With revPBE, we obtain for hafnium germanate (P-4m2) (remark: doubtful) a hole mass (harmonic mean over directions) of 1.758 m_e.